ZnWN2 (P6_3/mmc, #194), W self-interstitial, chemical potentials set by the host's decomposition products; r²SCAN with HSE06 band edges (remark: further charges may be stable); ΔEf(q = +2) with the Fermi energy at the VBM 8.20 eV; ΔEf(q = +1) with the Fermi energy at the VBM 8.75 eV; ΔEf(q = 0) with the Fermi energy at the VBM 9.55 eV
YBi(PO4)2 (I-4m2, #119), F atom occupying an O lattice site, 8i site, fractional coordinates 0.17, 0, 0.66, growth regime where this defect forms most readily; r²SCAN with HSE06 band edges (remark: further charges may be stable); ΔEf(q = +1) with the Fermi energy at the VBM -2.16 eV; ΔEf(q = 0) with the Fermi energy at the VBM 2.44 eV; ΔEf(q = -1) with the Fermi energy at the VBM 5.93 eV
bixbyite Dy2O3, C at an interstitial site, growth conditions giving the lowest defect formation energy; r²SCAN with HSE06 band edges; ΔEf(q = +4) with the Fermi energy at the VBM -5.58 eV; ΔEf(q = +2) with the Fermi energy at the VBM -1.10 eV; ΔEf(q = 0) with the Fermi energy at the VBM 5.35 eV; ΔEf(q = -1) with the Fermi energy at the VBM 9.03 eV; ΔEf(q = -2) with the Fermi energy at the VBM 13.53 eV
AgCuCdSiSe4 (I-4), Li on Cd's site, in the growth that favours it most; r²SCAN with HSE06 band edges; ΔEf(q = 0) with the Fermi energy at the VBM 0.78 eV; ΔEf(q = -1) with the Fermi energy at the VBM 0.85 eV
Rb2Zn2AsP (P-6m2, #187), As on the Zn site, 1c (1/3, 2/3, 0), at the chemical potentials most favorable to the defect; r²SCAN+rVV10 with HSE06 band edges (remark: further charges may be stable); ΔEf(q = +1) with the Fermi energy at the VBM 0.91 eV; ΔEf(q = 0) with the Fermi energy at the VBM 1.33 eV; ΔEf(q = -1) with the Fermi energy at the VBM 2.22 eV
alpha-FeP4, vacant Fe site, 4e site at (0.14, 0.17, 0.38), most favorable growth conditions for the defect; r²SCAN with HSE06 band edges; ΔEf(q = -1) with the Fermi energy at the VBM 3.01 eV
2H-MoSe2, As atom occupying a Se lattice site, growth conditions giving the lowest defect formation energy; r²SCAN+rVV10 with HSE06 band edges (remark: The perfect crystal gains by a distortion that a defect or a carrier set off in another calculation, so it is probably unstable at 0 K, and these numbers are for the undistorted form); ΔEf(q = 0) with the Fermi energy at the VBM 1.03 eV; ΔEf(q = -1) with the Fermi energy at the VBM 1.12 eV
thortveitite-type Zn2P2O7, Li at an interstitial site, growth conditions giving the lowest defect formation energy; r²SCAN with HSE06 band edges (remark: further charges may be stable); ΔEf(q = +1) with the Fermi energy at the VBM -2.06 eV